Simulation summary

Q: What does r²SCAN give for a free-standing 1.21 nm thick (110) film of Rh [Fm-3m] (9 atomic layers, with 9.8 H atoms/nm² adsorbed in an ordered layer on the top face) (remark: magnetic here, unlike the bulk, perhaps spuriously)?
A: The relaxed interlayer spacing (layers 1 and 2 from the top) is 1.314 Å, the relaxed interlayer spacing (layers 2 and 3 from the top) is 1.353 Å and the relaxed interlayer spacing (layers 3 and 4 from the top) is 1.343 Å.

Q: What does r²SCAN give for a free-standing 0.71 nm thick (001) film of Ru2Al3 [I4/mmm] (5 atomic layers, both faces Al-terminated and cut 1.26 Å above the next Ru layer)?
A: The relaxed interlayer spacing (layers 1 and 2 from the top) is 1.170 Å, the relaxed interlayer spacing (layers 2 and 3 from the top) is 1.541 Å and the relaxed interlayer spacing (layers 3 and 4 from the top) is 1.541 Å.

Q: What does r²SCAN give for a freestanding 1.95-nm-thick (100)-oriented thin film of Os-Al compound OsAl [Pm3̄m] (13-layer slab, Al-terminated on both sides)?
A: The relaxed interlayer spacing (layers 1 and 2 from the top) is 1.258 Å, the relaxed interlayer spacing (layers 2 and 3 from the top) is 1.559 Å and the relaxed interlayer spacing (layers 3 and 4 from the top) is 1.499 Å.